According to hybrid DFT (HSE06), N incorporated on the O sublattice neighboring an O monovacancy in zinc(II) oxide (ZnO) (charge +2, spin 1/2, about Cs symmetry, nucleus: Zn with 1 N at 1.88 Å and 2 O at 1.89 Å, 1.88 Å from the atom with the most spin) has a quadrupole coupling eQVzz/h of ⁶⁷Zn of 67.8 MHz, a field-gradient asymmetry η of 0.23, a net spin on the atom (in its Voronoi cell) of 0.011 electrons, a net s spin on the atom (in its PAW sphere) of -0.009 electrons, a net p spin on the atom (in its PAW sphere) of -0.009 electrons and a net d spin on the atom (in its PAW sphere) of 0.030 electrons.
At the DD-PBE0 on HSE06 geometries level, N incorporated on the O sublattice neighboring a Zn monovacancy in IGZO (InGaZnO4) (P2/m) (Ga and Zn ordered in rows, charge -2, spin 1/2, on the O site with 2 Ga and 2 Zn at a mean 2.03 Å, about Cs symmetry, nucleus: Zn with 1 N at 1.95 Å and 4 O at 2.00 to 2.15 Å, 1.95 Å from the atom with the most spin) shows a quadrupole coupling eQVzz/h of ⁶⁷Zn of -18.3 MHz and a net spin on the atom (in its Voronoi cell) of 0.002 electrons.